Compound, Case, Method, Remark, Result
dissociation of adsorbed CH₃CH₂I into adsorbed CH₃CHI and H on C₆H₆-precovered Mo(110) (1.7 C₆H₆ per nm²), 1.75 nm² cell, r²SCAN+rVV10//rev-vdW-DF2, "the same calculation in rev-vdW-DF2 missed its lab check on clean surfaces' barriers; any barrier to entering the layer is left out; only an estimate, as no saddle converged; a reactant or product has no intact minimum; further bonds break past the saddle", energy of the transition state relative to the gas-phase reactant -1.29 eV
the reaction Ru(cymene)(chd)* → Ru(cyclo[C(CH(CH2)(CH3))CHCHC(CH3)CHCH])(chd)* + H* on Ru(10-15) precovered with 5.9 NH per nm², "1.69 nm² cell, chd: 1,3-cyclohexadiene, cymene: p-cymene", RPBE//rev-vdW-DF2, "the layer rearranges into a higher form than its reference, and a lower one may exist; the search may have missed a lower arrangement of the layer; a lower path, on which other bonds change too, may exist", "energy of the transition state relative to the gas-phase reactant 3.01 eV; energy of the transition state less that on the clean surface, both relative to the gas 4.04 eV"
the reaction NH3* → NH2* + H* on Rh(211) precovered with 1.7 acac per nm², "1.78 nm² cell, acac: acetylacetonate", r²SCAN+rVV10//rev-vdW-DF2, the same calculation in rev-vdW-DF2 missed its lab check on clean surfaces' barriers; any barrier to entering the layer is left out; the slab's lower magnetic state isn't used, energy of the transition state relative to the gas-phase reactant -0.38 eV
surface step SiH₃OC(CH₃)(CHC(CH₃)(O))* → SiH₂OC(CH₃)(CHC(CH₃)(O))* + H* on the Ir(100) surface, -, r²SCAN+rVV10//rev-vdW-DF2, the same calculation in rev-vdW-DF2 missed its lab check; it probably has a faster way to split; the saddle is mainly another motion than the bond's breaking, energy of the transition state relative to the gas-phase reactant -2.45 eV
elementary step WO₂Cl₂* → WO₂Cl* + Cl* on the Si termination of tetragonal WSi₂(112) at 12.9 nm⁻² O precoverage, 1.24 nm² cell, optB88-vdW//rev-vdW-DF2, the same calculation in rev-vdW-DF2 missed its lab check on clean surfaces' barriers; the surface itself rearranges; may include a further rebuilding of the surface; any barrier to entering the layer is left out, energy of the transition state relative to the gas-phase reactant -0.28 eV
the reaction Sc(Me-amd)3* → Sc(CH3NC(CH3)NCH2)(Me-amd)2* + H* on Al/Sc-terminated Al3Sc(111) precovered with 2.0 Me-amd per nm², "2.03 nm² cell, Me-amd: N,N'-dimethylacetamidinate", RPBE//rev-vdW-DF2, "the layer rearranges into a higher form than its reference, and a lower one may exist; any barrier to entering the layer is left out", energy of the transition state relative to the gas-phase reactant 3.74 eV
TaCl₅(a) → TaCl₄(a) + Cl(a) on Si-terminated TaSi₂(101̄2) predosed to a coverage of 17.7 Ta atoms/nm², 1.53 nm² cell, r²SCAN+rVV10//rev-vdW-DF2, the same calculation in rev-vdW-DF2 missed its lab check on clean surfaces' barriers; the layer has a lower arrangement that the search missed; the surface itself rearranges, "energy of the transition state relative to the gas-phase reactant -6.74 eV; energy of the transition state less that on the clean surface, both relative to the gas -5.16 eV"
reaction Cu(iPr-amd)* → Cu(CH3CH(CH2)NC(CH3)NCH(CH3)CH3)* + H* on Al-terminated θ-CuAl2(001) precovered with 5.5 C2H5 per nm², "1.83 nm² cell, iPr-amd: N,N'-diisopropylacetamidinate", optB88-vdW//rev-vdW-DF2, "the same calculation in rev-vdW-DF2 missed its lab check on clean surfaces' barriers; the surface itself rearranges; the layer rearranges into a higher form than its reference, and a lower one may exist", "energy of the transition state relative to the gas-phase reactant -0.51 eV; energy of the transition state less that on the clean surface, both relative to the gas 2.41 eV"